chalcopyrite AlAgSe₂, +0.5% uniaxial strain along [001] by GGA-PBEsol → onset energy of strong light absorption (abs. coeff. 10/μm) 2.658 eV, R(589 nm) 26.23 %, refractive index n (λ = 589 nm) 3.082, extinction coefficient at 589 nm 0.220, refractive index n (λ = 193 nm) 2.019, extinction coefficient at 193 nm 2.072 [experiment: unstrained AlAgSe2 (chalcopyrite, I-42d): refractive index = 2.47]